First-principles data

At the DFT (PBEsol) level, GB diffusion of C in bcc Mo (along the Σ5(310)[001] STGB) (remark: the same calculation in r2SCAN missed its lab check) shows a migration activation energy E_m of the C interstitial along [001] of 1.68 eV and a migration activation energy E_m of the C interstitial along [1-30] of 1.68 eV.
According to RPBE, diffusion of carbon along the Σ3 (111)[1-10] symmetrical tilt grain boundary in face-centered cubic rhodium (remark: the same calculation in r2SCAN missed its lab check) has a migration activation energy E_m of the C interstitial along [1-10] of 1.34 eV and a migration activation energy E_m of the C interstitial along [11-2] of 1.34 eV.
At the DFT (PBEsol) level, C diffusion along the Σ3 (111)[1-10] symmetric tilt grain boundary in bcc Nb (remark: the same calculation in r2SCAN missed its lab check; a lower structure of the clean boundary exists) shows a migration activation energy E_m of the C interstitial along [1-10] of 1.28 eV and a migration activation energy E_m of the C interstitial along [11-2] of 1.33 eV.
According to RPBE, C diffusion along the coincidence interface of Rh(111) with O-terminated α-quartz SiO2(0001) (matched at 13:4 surface cells, rotated by 13.9°, SiO2 strained by -1.5% and -1.5%) (remark: the same calculation in r2SCAN missed its lab check; an idealized interface) has a migration activation energy E_m of the C interstitial along [-101] of 1.39 eV and a migration activation energy E_m of the C interstitial along [1-21] of 1.39 eV.